C4H12Cl2CoN20 (P4nc) was studied in r2SCAN+rVV10, where its Co 3d orbital occupancy per atom equals 7.5, its mean energy of the filled cobalt 3d states measured from the valence band edge equals -1.03 eV, its C 2p orbital occupancy per atom equals 1.6, its mean energy of the filled carbon 2p states measured from the valence band edge equals -6.99 eV, its N 2p orbital occupancy per atom equals 3.1 and its mean energy of the filled nitrogen 2p states measured from the valence band edge equals -5.68 eV.